DFT results

When FeCo3Pd in P1, No. 1 (ordered P1 structure) is calculated with EAM (force field), the bulk modulus B is 166 GPa.

When Mg2PbCl6 in P-31m, No. 162 is calculated with PET-MAD-S 1.6 (machine-learned potential), the bulk modulus B is 39 GPa.

We ran MACE-MPA-0 (machine-learned potential) on Ti4W5 in I4/mmm, No. 139 and found that its bulk modulus B is 197 GPa.

We ran PET-OMAD-S (machine-learned potential) on CaMg2S3 in C2/c, No. 15 and found that its bulk modulus B is 68 GPa.

We ran PET-OMat-S (machine-learned potential) on La4CoPdSn8 in Cm and found that its bulk modulus B is 61 GPa.

We ran PET-MAD-S 1.6 (machine-learned potential) on In4Al2Sb3As3 in P3m1, No. 156 and found that its bulk modulus B is 52 GPa.

When HfTi3N2 in P4mm is calculated with DFT-PBEsol, the bulk modulus B is 198 GPa.

We ran DFT (LDA) on IrTeF in P3m1, No. 156 (remark: doubtful: it relaxed to a cell whose proportions differ from the given one's by over 8%) and found that its bulk modulus B is 81 GPa.

We ran DFT-HSE06 on Hf2AuNiCu2In2 in P-4m2, No. 115 and found that its bulk modulus B is 138 GPa.

When IrNi6Cu5 in Immm is calculated with SevenNet-l3i5 (machine-learned potential), the bulk modulus B is 175 GPa.

We ran DFT (LDA) on In2PAs in P3m1, No. 156 and found that its bulk modulus B is 66 GPa.

When USi3 in Pm-3m, No. 221 is calculated with CHGNet 0.3.0 (machine-learned potential), the bulk modulus B is 164 GPa.

We ran DFT-PBEsol on Ti6RuTeSe in P-62m, No. 189 and found that its bulk modulus B is 140 GPa.

We ran DFT-PBEsol on ScNi2B2C in I4/mmm, No. 139 and found that its bulk modulus B is 214 GPa.

We ran DFT-PBEsol on In3CuAl3Ge2 in P-62m, No. 189 and found that its bulk modulus B is 69 GPa.

When Co4PtMn3 in R3m is calculated with MACE-MPA-0 (machine-learned potential), the bulk modulus B is 88 GPa.

We ran SevenNet-l3i5 (machine-learned potential) on K2NaGeOF5 in I4mm and found that its bulk modulus B is 37 GPa.

We ran DFT-PBEsol on Tl2CdGeS4 in I-42m, No. 121 and found that its bulk modulus B is 34 GPa.

When WRe4Al in F-43m, No. 216 is calculated with HSE03, the bulk modulus B is 304 GPa.

When BaV4O9 in Pmmn, No. 59 is calculated with CHGNet 0.3.0 (machine-learned potential), the bulk modulus B is 84 GPa.

When NaInBi in P1, No. 1 is calculated with PET-OMAD-S (machine-learned potential), the bulk modulus B is 20 GPa.

We ran DFT (LDA) on CsHI2 in I4/mcm, No. 140 and found that its bulk modulus B is 13 GPa.

When MgSc2Rh in P4/mmm, No. 123 is calculated with DFT-HSE06, the bulk modulus B is 75 GPa.

We ran DFT-r2SCAN on chalcopyrite CdGeAs2 in I-42d and found that its bulk modulus B is 61 GPa. Experiment gives it a bulk modulus of 70 GPa.

We ran PET-OMat-S (machine-learned potential) on TiIr2Ga in I4/mmm, No. 139 and found that its bulk modulus B is 226 GPa.

When MgMn2SSe2 in Imm2, No. 44 is calculated with DFT-r2SCAN (remark: not the ground state), the bulk modulus B is 56 GPa.

We ran DFT-r2SCAN on LuCu6S8 in Fm-3m and found that its bulk modulus B is 71 GPa.

We ran SevenNet-l3i5 (machine-learned potential) on Ti6W5Al in Immm, No. 71 and found that its bulk modulus B is 187 GPa.

We ran DFT-PBEsol on Sc2AuTl in P4/mmm, No. 123 and found that its bulk modulus B is 89 GPa.

When Ga5InN6 in Pmm2, No. 25 is calculated with DFT-PBEsol, the bulk modulus B is 176 GPa.

We ran MACE-MPA-0 (machine-learned potential) on SnB2TiO6 in R-3 and found that its bulk modulus B is 114 GPa.

When LiZrRhGe in F-43m, No. 216 is calculated with DFT (LDA), the bulk modulus B is 158 GPa.